When the vacancy-Zn pair (V_N–Zn_Ga) in wurtzite GaN (charge +1, spin 1/2, about Cs symmetry, nucleus: Ga with 3 N at 1.89 Å, 3.51 Å from the atom with the most spin) is calculated with DFT-HSE06 (remark: this charge is never the stable one; the isotropic part lacks core polarization), the ⁶⁹Ga A-tensor eigenvalue of least magnitude is -0.98 MHz, the intermediate-magnitude principal value of the ⁶⁹Ga hyperfine tensor is -1.16 MHz and the largest-magnitude principal value of the ⁶⁹Ga hyperfine tensor is 72.6 MHz.